Computed values

Compound; Case; Functional; Remark; Overall reaction energy per atom removed [eV]
amorphous Al2O3 with 7.2 F per nm²; reaction Al* + 3 F* + 2 pyridine(g) → Al vacancy + AlF3(py)2(g) (py = pyridine) at a top Al atom (originally bonded to 2 O and 2 F), 1.11 nm² cell; ωB97M-V//r2SCAN+rVV10; "not checked against measurements; one patch of a glass that a learned potential made; the surface is metastable, as it has a lower form"; 0.38
surface site with coordination number 5 on α-AlF3(01-12); reaction Al* + 3 F* + 2 SiI4(g) → Al vacancy + AlFI2(g) + 2 SiFI3(g) at a top Al atom (originally bonded to 5 F), 1.92 nm² cell; rev-vdW-DF2//r2SCAN+rVV10; r2SCAN+rVV10 missed its lab check on which materials etch; 4.44
bare a-HfO2 slab; reaction Hf* + 4 Hhfac(g) → Hf vacancy holding 4 H + Hf(hfac)4(g) at a top Hf atom (originally bonded to 5 O), 1.19 nm² cell; ωB97M-V//r2SCAN+rVV10; "r2SCAN+rVV10 missed its lab check on which materials etch; one patch of a glass that a learned potential made"; -4.69